Na$_2$BiInO$_4$ (P2/m, monoclinic)
functional: r²SCAN
In quadrupolar coupling constant C$_Q$ (absolute value): 96.9 MHz
highest NQR transition frequency for In: 16.1 MHz

LaYBiAs (R3m, rhombohedral)
functional: r²SCAN+rVV10
theoretical E$_{gap}$ with SO coupling: 0.00 eV

Zr2Ni6Si (C2/m)
functional: r²SCAN
C$_{11}$: 330 GPa
C$_{12}$: 134 GPa
C$_{13}$: 133 GPa
C$_{22}$: 350 GPa
C$_{23}$: 124 GPa
C$_{33}$: 330 GPa

Ta$_2$NbSe$_6$ (C2/m, monoclinic)
functional: r²SCAN+rVV10
resistivity × MFP, worst axis: 113 ×10⁻¹⁶ Ω m²

TaO$_2$At (Cmcm, orthorhombic)
functional: r²SCAN+rVV10
electron band mass: 0.49 m_0

Ag$_2$HgSiSeS$_3$ (Cm, monoclinic)
functional: r²SCAN
r2SCAN gap without SOC: 0.69 eV

Sr$_2$NiAuIn$_4$ (Amm2, orthorhombic)
functional: r²SCAN
400–700 nm absorption cross section per volume of a sphere in water in the small-particle limit: 16 μm²/μm³
700–1350 nm absorption cross section per volume of a sphere in water in the small-particle limit: 6.4 μm²/μm³

CaCu$_2$P$_4$ (Fddd, orthorhombic)
functional: r²SCAN
lightness in the CIE L*a*b* color space: 71
CIE 1976 a* coordinate: -3
b* coordinate in CIELAB colour space: -2
CIELAB chroma: 4